Computed values

ZrO2 [#137], Zr-site Ba (BaZr) / DD-RSH-CAM / E(0/2-) - E_VBM 2.48 eV / E_CBM - E(0/2-) 4.19 eV
a vacancy of Mo in free-standing monolayer 2H-MoS2 / HSE06 (remark: such values missed their lab check) / E(0/-) - E_VBM 1.18 eV / E_CBM - E(0/-) 1.04 eV / vacuum-referenced (0/-1) charge transition level -5.19 eV
quartz (SiO2) [#154], interstitial Al atom (Al(i)) / r²SCAN with HSE06 band edges (remark: a lower state may be missing; an unsure finite-size correction; the host's gap may be too narrow; the carriers probably lie mostly on the host's atoms) / E(3+/+) - E_VBM 3.35 eV / E_CBM - E(3+/+) 4.45 eV
wurtzite CdSe [P63mc], interstitial Ti / DD-RSH-CAM (remark: a lower state may be missing; spin-orbit coupling matters here, and is left out; less sure for a partly filled d or f shell; this method missed its lab check) / E(3+/2+) - E_VBM 0.33 eV / E_CBM - E(3+/2+) 1.77 eV
beta-Si3N4, Si-site Os (OsSi), in its lowest form at each charge / DD-r²SCAN (remark: not checked against measurements) / E(+/0) - E_VBM 2.02 eV / pressure coefficient of the energy separation from the VBM up to the (+1/0) level 1 meV/GPa / pressure coefficient of the depth of the (+1/0) charge transition level below the conduction band edge 13 meV/GPa
monoclinic HfO2, H–H defect pair (H(i)–H(i)), net spin 1 μB at charge -1 and 0 μB at charge -2, in a metastable form at charge -1 / DD-r²SCAN (remark: one charge is never the lowest (negative U); it has rearranged away from the named sites; the pair isn't bound at some charges) / E(-/2-) - E_VBM 3.32 eV / E_CBM - E(-/2-) 3.26 eV
B-Ta2O5 [C2/c], Re on Ta's site / r²SCAN with HSE06 band edges (remark: spin-orbit coupling matters here, and is left out; less sure for a partly filled d or f shell; a charge may not be stable; the host's gap is unsure) / E(2-/3-) - E_VBM 4.39 eV / E_CBM - E(2-/3-) 0.35 eV
4H-SiC [#186], Si-site Co (CoSi), on the hexagonal site of Si, net spin 3 μB at charge 0 and 4 μB at charge -1, in a metastable form at charge 0 / DD-r²SCAN (remark: the spin is unsure) / E(0/-) - E_VBM 0.99 eV / E_CBM - E(0/-) 2.51 eV